Formula  Symmetry  Case  Theory  Remark  Result
Sc₅PAs₄  Immm  -  PET-OMat-S (machine-learned potential)  -  cell volume per atom 20.3 Å3/atom
(001)-oriented Hf₂Sb surface  I4/mmm  9.4 Å film  r2SCAN+rVV10  -  near-Fermi-level density of states (DOS, window half-width ≈ 0.2 eV) 1.364 states/eV per atom
AgHg₂InS₄  Cm  mercury-site antimony (site 1 of 2), 1 in 8  DFT (PBEsol)  -  ΔE_sub 0.94 eV
(100)-oriented RhGa₃ surface  P4₂/mnm  12.9 Å film  DFT (PBEsol)  -  near-Fermi-level density of states (DOS, window half-width ≈ 0.2 eV) 0.391 states/eV per atom
(112̄0)-oriented BaSrNCl surface  R3m  15.7 Å film  HSE12s  doubtful: it includes the strain energy of another functional's geometry  surface energy per unit area 0.58 J/m2
BaCoF6  R-3m  -  hybrid DFT (HSE06)  -  calculated electronic band gap 2.81 eV
Cs4SSe  R-3m  Cl substituting for S, 1 in 4  r2SCAN+rVV10  doubtful  total spin moment ms of the cell 0.000 μ_B; largest local magnetic moment (spin contribution) 0.000 μ_B
(100)-oriented ScTaCo₂Bi₂ surface  Pmn2₁  8.6 Å film  DFT (PBEsol)  -  ionization energy 4.14 eV
Sc4CoCu3  P4/mmm  Zn substituting for Cu (site 1 of 2), 1 in 12  r2SCAN+rVV10  doubtful  total spin moment ms of the cell 2.411 μ_B
LiYF₄ (lithium yttrium fluoride)  I4₁/a  -  r2SCAN+SOC  -  formation enthalpy -4.06 eV atom⁻¹
YAuBi₂  C2/m  neutral bismuth-site vacancy (12-fold site), 32-atom cell  r2SCAN+SOC  -  near-Fermi-level density of states (DOS, window half-width ≈ 0.4 eV) 0.355 states/eV per atom
Ba₄Cd₄P₄BrCl₃  R3m  -  rev-vdW-DF2  doubtful  mh* (harmonic average over directions) 0.347 mₑ
NbSn₃S₈  P3m1  sulfur-site bromine (site 3 of 8), 1 in 24  r2SCAN+SOC  -  near-Fermi-level density of states (DOS, window half-width ≈ 0.4 eV) 0.278 states/eV per atom
IrIn2  I4/mcm  (101) surface, 10.7 Å film  r2SCAN+rVV10  -  work function Φ 4.44 eV
(010)-oriented TiTa₂Mo surface  Immm  4.6 Å film  MS-B86bl  -  work function Φ 4.43 eV
ZrTiCoGe  Pmc21  -  hybrid DFT (HSE06)  doubtful: it includes the strain energy of another functional's geometry  formation enthalpy -0.42 eV atom⁻¹
Se2S  P21  As substituting for Se (site 2 of 2), 1 in 24  rVV10  -  total spin moment ms of the cell 1 μ_B; largest local magnetic moment (spin contribution) 0.282 μ_B
(100)-oriented PdAu₄In surface  C2/m  4.3 Å film  DFT-LDA  doubtful: it includes the strain energy of another functional's geometry  surface energy per unit area 1.73 J/m2
Heusler ScPd₂Pb  -  -  DFT (PBEsol)  -  near-Fermi-level density of states (DOS, window half-width ≈ 0.4 eV) 0.484 states/eV per atom
(100)-oriented Cd₅HgTe₆ surface  C2  6.9 Å film  DFT (PBEsol)  -  CBM depth below vacuum 3.77 eV
Ag₄Cu  -  thin (001)-oriented layer, about 9 Å thick ({111} on the underlying cubic axes), with Au for the outermost Ag  hybrid DFT (HSE06)  -  work function Φ 4.92 eV
In3AlAs2Sb2  P3m1  (11-20) surface, 8.8 Å film  HISS+SOC  -  ionization energy 5.32 eV
ZrNbAlC  P6̄m2  -  DFT-LDA  -  near-Fermi-level density of states (DOS, window half-width ≈ 0.4 eV) 0.393 states/eV per atom
MgCr₅Te₈  F4̄3m  -  DFT (r2SCAN)  -  calculated electronic band gap 0.00 eV